DFT results

In2Ga4AlSb7 (Imm2), neutral In-on-Sb antisite (next to 1 Al and 3 Ga), 28-atom cell, from the pure elements
functional: SevenNet-l3i5 (machine-learned potential)
ΔEf: 0.68 eV

NiVZr (Amm2, no. 38), neutral zirconium vacancy (next to 5 Ni, 7 V and 4 Zr), 36-atom supercell, referenced to the pure elements
functional: r2SCAN
ΔEf: 3.19 eV

PdPtTiMg (F-43m, no. 216), neutral platinum antisite on the palladium site, 32-atom supercell, referenced to the pure elements
functional: r2SCAN+rVV10+SOC
remark: doubtful: it includes the strain energy of another functional's geometry
ΔEf: -0.45 eV

AlPd5Hf (P4/mmm, no. 123), neutral aluminum antisite on the palladium site (11-fold site), 56-atom supercell, referenced to the pure elements
functional: PET-MAD-S 1.6 (machine-learned potential)
ΔEf: 0.44 eV

Ta3W3Mo2 (P-1), neutral Mo-on-Ta antisite (next to 8 W), 32-atom cell, from the pure elements
functional: PBEsol
ΔEf: 0.18 eV

Au4GeSb3 (Pm-3m, no. 221), neutral germanium antisite on the gold site (next to 6 Sb), 32-atom supercell, referenced to the pure elements
functional: HSE06
remark: doubtful: it includes the strain energy of another functional's geometry
ΔEf: 0.23 eV

ZrHf5C3N3 (Amm2, no. 38), neutral zirconium antisite on the hafnium site (next to 4 C and 2 N), 24-atom supercell, referenced to the pure elements
functional: r2SCAN
ΔEf: 0.10 eV

La3N2S (P-3m1, no. 164), neutral carbon interstitial, 24-atom supercell, referenced to the pure elements
functional: AM05
remark: doubtful: it includes the strain energy of another functional's geometry
ΔEf: 0.84 eV

Fe2CsS3 (C2/m, no. 12), neutral cesium vacancy, 24-atom supercell, referenced to the pure elements
functional: PET-OMat-S+D3(BJ) (machine-learned potential)
ΔEf: 2.84 eV

VZrTe4, neutral zirconium vacancy in a sheet, 36-atom supercell, referenced to the pure elements
functional: PBEsol
ΔEf: 3.85 eV

Ti4LaBa3O12 (P4/mmm, no. 123), neutral barium vacancy (site 1 of 3), 40-atom supercell, referenced to the pure elements
functional: MACE-MPA-0 (machine-learned potential)
ΔEf: 3.66 eV

CsGeBrI2 (P1, no. 1), neutral bromine self-interstitial, 30-atom supercell, referenced to the pure elements
functional: PET-OMat-S (machine-learned potential)
ΔEf: -0.27 eV

InGa4Al2P7 (R3m), neutral P vacancy (site 1 of 7), 42-atom cell, from the pure elements
functional: r2SCAN+D4
remark: doubtful: it includes the strain energy of another functional's geometry
ΔEf: 3.70 eV

IrScBaO6 (P312, no. 149), neutral scandium self-interstitial, 27-atom supercell, referenced to the pure elements
functional: r2SCAN
remark: doubtful
ΔEf: -9.36 eV

AlInAsSb (P-4m2, no. 115), neutral arsenic vacancy, 32-atom supercell, referenced to the pure elements
functional: HSE06
remark: doubtful: it includes the strain energy of another functional's geometry
ΔEf: 3.45 eV

Au2Sc3Mg (P4/mmm, no. 123), neutral magnesium antisite on the scandium site (14-fold site), 54-atom supercell, referenced to the pure elements
functional: vdW-DF-C09
remark: doubtful: it includes the strain energy of another functional's geometry
ΔEf: 0.31 eV

VB3 (R-3m, no. 166), neutral boron self-interstitial, vanadium-rich, 32 atoms/cell
functional: mBEEF
remark: doubtful: it includes the strain energy of another functional's geometry
ΔEf: 3.30 eV

MnCsF4 (P4/n, no. 85), neutral manganese vacancy, 24-atom supercell, referenced to the pure elements
functional: r2SCAN+rVV10
remark: doubtful: the cell, or its vacuum, may be too small for this result
ΔEf: 8.66 eV

Au2KCs3P2 (Pm, no. 6), neutral phosphorus vacancy (site 1 of 2), 32-atom supercell, referenced to the pure elements
functional: HSE06
remark: doubtful: it includes the strain energy of another functional's geometry
ΔEf: 2.85 eV

Zn3Cd5Se8 (Cm, no. 8), neutral zinc vacancy (site 2 of 3), 32-atom supercell, referenced to the pure elements
functional: BEEF-vdW
remark: doubtful: it includes the strain energy of another functional's geometry
ΔEf: 2.96 eV

AlMnTlF6 (P312, no. 149), neutral helium interstitial, 27-atom supercell, referenced to the pure elements
functional: HSE06
ΔEf: 0.11 eV

Hf2Pd (Fd-3m), neutral N interstitial, 24-atom cell, Hf-rich
functional: PET-MAD-S 1.6 (machine-learned potential)
ΔEf: -4.48 eV

Zr2Hf6CN7 (Pmmm, no. 47), neutral zirconium vacancy (next to 2 C and 4 N), 32-atom supercell, referenced to the pure elements
functional: PET-OMAD-S (machine-learned potential)
ΔEf: 4.06 eV

Ca5Si2Bi (Fmmm), neutral Bi-on-Ca antisite (9-fold site), 32-atom cell, from the pure elements
functional: PBEsol
ΔEf: 1.02 eV